Simulation summary

DD-r²SCAN predicts that a Si–C defect pair (SiIn–CP) in indium(III) phosphide (InP) (in its lowest form at each charge) has a P_min (q = 0), lowest principal value of the elastic dipole tensor Pij (P > 0 for expansion) of -20.6 eV, a median of the three elastic dipole tensor eigenvalues for the defect with charge 0 (positive when the crystal tends to expand) of -17.6 eV and a highest principal component of the elastic dipole tensor, P_max (charge state 0, positive for expansion of the host) of -17.6 eV.

LAK on r²SCAN geometries gives a Ga atom (bonded to 4 O at 1.82 to 1.87 Å) in amorphous In-Ga-Zn oxide (In:Ga:Zn = 1:4:1) (defect-free, quenched sample 3) (remark: such values missed their lab check; a learned potential made the glass) a NQCC C_Q for Ga-71 of 16.0 MHz.

r²SCAN+rVV10//rev-vdW-DF2 predicts that IrF6 adsorbed on Si-terminated IrSi(011) (axes b < a < c) precovered with 19.1 Ir per nm² (1.57 nm² cell) (remark: the same calculation in rev-vdW-DF2 missed its lab check on clean surfaces; it may split as it lands; it binds differently on the clean surface) has a change in adsorption energy relative to the clean surface (positive = weaker binding) of 1.87 eV.

r2SCAN meta-GGA predicts that an O atom (of a hydroxyl; neighbours In at 2.17 Å (which has 6 O), In at 2.19 Å (6 O), In at 2.34 Å (5 O); H at 0.992 Å; 0.99 Å from the defect) at interstitial H (charge -1; as a hydroxyl; nearest metals In at 2.5 Å, In at 2.6 Å, Ga at 2.6 Å, In at 2.6 Å and In at 2.8 Å) in amorphous 3:2:1 indium-gallium-zinc oxide (remark: such values missed their lab check; a learned potential made the glass; it may ionize in a larger cell; metals trap two of the electrons, and in HSE06 such forms are almost never as stable as charge +1) has a C_Q(¹⁷O) of -4.35 MHz and an asymmetry parameter η of the electric field gradient tensor of 0.49.